DFT results

perovskite modification of BaZrO3, (110) layer biaxially strained by 0%, C2/m space group; DFT-LDA (remark: not checked against measurements; its symmetry isn't settled); strain energy with respect to the stress-free structure 0.4 meV per formula unit; mean of the two in-plane principal stresses (tension taken as positive) 0.2 GPa
rutile-phase TiO2, (101) layer biaxially strained by -2%, P21/c space group; r2SCAN+rVV10 (remark: not checked against measurements); strain energy with respect to the stress-free structure 32.1 meV per formula unit; mean of the two in-plane principal stresses (tension taken as positive) -8.6 GPa